First-principles data

With HSE06, we obtain for Ag1 F6 Na1 V1 (F-43m, cubic) (remark: doubtful: the cells may be in different spin or electronic states, so their differences needn't come from the stated change) a calculated energy band gap of 0.45 eV. Calculations on yttrium disulfide (P42/mnm, tetragonal) with r²SCAN yield an enthalpy of formation of -1.55 eV atom⁻¹. Calculations on Hg4 Pb3 S1 Te6 (R3m, rhombohedral) with PBEsol yield an enthalpy of formation of -0.13 eV atom⁻¹. Calculations on Nb1 Se2 Sn2 Te4 (P3m1, trigonal) with r²SCAN+rVV10 yield an enthalpy of formation of -0.21 eV atom⁻¹.